Ta4TiAl3 (space group Fmmm) was studied in optPBE-vdW, where its energy of formation equals -0.16 eV/atom.